{"compound": "ZrO2 in the tetragonal P42/nmc structure with Co replacing 6.25% of the cations, charge-balanced by vacancies on 3.12% of the O sites", "system": "fully relaxed Zr30Co2O62 supercell, one special quasi-random structure", "method": "r2SCAN+rVV10", "mean Born effective charge of Co [e]": 2.32, "mean Born effective charge of Zr [e]": 5.38, "mean Born effective charge of O [e]": -2.68}